scandium trialuminide [Pm-3m, cubic], L12 phase, uniaxially strained perpendicular to the (110) planes, in-plane lattice constrained by r2SCAN (remark: past the first instability in r2SCAN) -> in-plane normal stress along [001] at maximum stress (tension positive) 10.6 GPa, in-plane normal stress perpendicular to [001] at maximum stress (tension positive) 7.47 GPa, min. Al-Al distance at max. stress (neighbors defined at zero strain) 2.89 Å, maximum Al-Al distance at maximum stress among pairs that are neighbors at zero strain 3.93 Å, shortest Al–Sc bond length at peak stress among bonds present in the unstrained crystal 2.89 Å, max. Al-Sc interatomic distance at max. stress (zero-strain neighbor list) 3.93 Å
titanium aluminide [P4/mmm, tetragonal], L1_0 structure, uniaxial strain normal to (001), lateral lattice fixed by r2SCAN (remark: run without spin, though a magnetic state lies lower at the highest stress; past the first instability in r2SCAN) -> in-plane normal stress along [100] at maximum stress (tension positive) 10.4 GPa, in-plane normal stress perpendicular to [100] at maximum stress (tension positive) 10.4 GPa, shortest Ti–Al bond length at peak stress among bonds present in the unstrained crystal 3.4 Å, max. Ti-Al interatomic distance at max. stress (zero-strain neighbor list) 3.40 Å, min. Ti-Ti distance at max. stress (neighbors defined at zero strain) 2.81 Å, maximum Ti-Ti distance at maximum stress among pairs that are neighbors at zero strain 2.81 Å